Computed values

Calculations on a Li_Zn center in cubic ZnTe (F-43m, no. 216) (sublattice concentration 1/16) with PBE+D3 (remark: doubtful: it includes the strain energy of another functional's geometry) yield a substitutional energy of -0.2 eV.

With GGA-PBEsol, we obtain for a Cd_Zn center in tetragonal Hf2CuZnSi4 (P-4m2, no. 115) (sublattice concentration 1/4) a substitutional energy of 1.1 eV.

With MACE-MPA-0+D3(BJ) (machine-learned potential), we obtain for Sb substituting for Se (next to 3 W) in WMo3S6Se2 (P3m1) (1 in 6) a substitutional energy of 1.5 eV.

With PET-MAD-S 1.6 (machine-learned potential), we obtain for Sb substituting for Te in In2CTe (R3m) (1 in 7) a substitutional energy of 1.1 eV.

Calculations on a vanadium-for-molybdenum substitution in trigonal WMoSTe3 (P3m1, no. 156) (sublattice concentration 1/4) with MACE-MPA-0 (machine-learned potential) (remark: doubtful: it includes the strain energy of another functional's geometry) yield a substitutional energy of 0.3 eV.

Calculations on Sn substituting for Si in FeB-type TiSi (Pnma) (1 in 16) with PW91 (remark: doubtful: it includes the strain energy of another functional's geometry) yield a substitutional energy of 2.0 eV.

With GGA-PBE, we obtain for Sb substituting for Ti in TiSe2O6 (P21/c) (1 in 4) (remark: doubtful) a substitutional energy of 6.0 eV.

Calculations on a Cd_Hg center in cubic CaHgBi (F-43m, no. 216) (sublattice concentration 1/8) with r²SCAN (remark: doubtful: it includes the strain energy of another functional's geometry) yield a substitutional energy of 0.1 eV.

Calculations on a Pb_In center in hexagonal InGaSe2 (P-6m2, no. 187) (sublattice concentration 1/8) with GGA-PBEsol (remark: doubtful: it includes the strain energy of another functional's geometry) yield a substitutional energy of 1.3 eV.

With GGA-PBE, we obtain for an Al_Ge center in tetragonal GeSc2Te4 (I-4m2, no. 119) (sublattice concentration 1/5) a substitutional energy of -0.1 eV.

Calculations on a Te_As center (site 2 of 5) in monoclinic In3Al2As5 (Cm, no. 8) (sublattice concentration 1/15) with GGA-PBEsol yield a substitutional energy of 0.8 eV.

With GGA-PBE, we obtain for Cu substituting for Ru in LaRu2Al2B (P4/mmm) (1 in 8) a substitutional energy of 1.7 eV.

Calculations on a Mn_Sn center in hexagonal NbSnS2 (P63/mmc, no. 194) (sublattice concentration 1/8) with SevenNet-l3i5 (machine-learned potential) yield a substitutional energy of 0.9 eV.

Calculations on a Ga_Ge center in rutile GeO2 (sublattice concentration 1/8) with MACE-MPA-0+D3(BJ) (machine-learned potential) yield a substitutional energy of 0.7 eV.

With PET-OMAD-S (machine-learned potential), we obtain for a P_S center (4-fold site) in orthorhombic AgTaS3 (Cmcm, no. 63) (sublattice concentration 1/18) a substitutional energy of 1.3 eV.

With BLYP, we obtain for a Br_Se center (site 3 of 3) in trigonal Ta2SSe3 (P3m1, no. 156) (sublattice concentration 1/12) (remark: doubtful: it includes the strain energy of another functional's geometry) a substitutional energy of -0.4 eV.